Simulation summary

r2SCAN run on Zr₄Mo₄SiGe₃ in Pm finished: volume = 17.3 Å³ per atom
PET-MAD-S 1.6 (machine-learned potential) run on ScZrBi in I4/mmm, niobium-for-zirconium substitution, substituted fraction x = 1/10 finished: substitution energy = 0.53 eV